formula; space group; method; mean Ag–neighbor distance (9 nearest neighbors) [Å]; mean Cu–neighbor distance (9 nearest neighbors) [Å]
Cu3AgSb4; Cm; DFT (PBEsol); 2.832; 2.792